DFT results

compound & space group & theory & result \\
\hline
ReNi$_5$Al & No. 123 & PET-OMat-S (machine-learned potential) & Hill shear modulus 65.13 GPa; Young's modulus E in the Hill approximation 173.4 GPa; C$_{11}$ 237.0 GPa; C$_{12}$ 166.4 GPa; C$_{13}$ 144.4 GPa; C$_{33}$ 185.4 GPa \\
MgCa & No. 221 & MACE-MPA-0 (machine-learned potential) & Hill shear modulus 15.18 GPa; Young's modulus E in the Hill approximation 37.73 GPa; C$_{11}$ 34.47 GPa; C$_{12}$ 19.48 GPa; C$_{44}$ 24.25 GPa; ν (Hill average) 0.243 \\
Hg$_6$S$_5$Se & No. 157 & PET-OMat-S (machine-learned potential) & Hill shear modulus 15.73 GPa; Young's modulus E in the Hill approximation 42.47 GPa; C$_{11}$ 69.26 GPa; C$_{12}$ 39.78 GPa; C$_{13}$ 32.13 GPa; C$_{33}$ 78.68 GPa \\
IrGa$_2$O$_6$ & No. 58 & MACE-MPA-0 (machine-learned potential) & Hill shear modulus 45.12 GPa; Young's modulus E in the Hill approximation 117.1 GPa; ν (Hill average) 0.298; polycrystalline P-wave velocity 4.709 km s⁻¹; shear sound speed (polycrystalline) 2.527 km s⁻¹; θ$_D$ from the mean sound velocity 375.9 K \\
Hf$_4$ZrS$_6$Se$_4$ & No. 156 & PET-OMat-S+D3(BJ) (machine-learned potential) & Hill shear modulus 28.45 GPa; Young's modulus E in the Hill approximation 69.36 GPa; C$_{11}$ 129.8 GPa; C$_{12}$ 29.09 GPa; C$_{13}$ 11.05 GPa; C$_{33}$ 51.15 GPa \\
In$_4$Al$_3$P$_6$Sb & No. 160 & PET-OMAD-S (machine-learned potential) & Hill shear modulus 30.48 GPa; Young's modulus E in the Hill approximation 79.39 GPa; C$_{11}$ 113.2 GPa; C$_{12}$ 46.61 GPa; C$_{13}$ 39.30 GPa; C$_{33}$ 125.1 GPa \\
Sc$_8$ZrN$_6$ & No. 148 & MACE-MPA-0 (machine-learned potential) & Hill shear modulus 75.17 GPa; Young's modulus E in the Hill approximation 187.5 GPa; C$_{11}$ 279.7 GPa; C$_{12}$ 74.11 GPa; C$_{13}$ 45.55 GPa; C$_{33}$ 230.9 GPa \\
RuCu$_5$ & No. 123 & PET-OMAD-S (machine-learned potential) & Hill shear modulus 54.02 GPa; Young's modulus E in the Hill approximation 146.8 GPa; C$_{11}$ 246.6 GPa; C$_{12}$ 142.3 GPa; C$_{13}$ 150.4 GPa; C$_{33}$ 193.3 GPa \\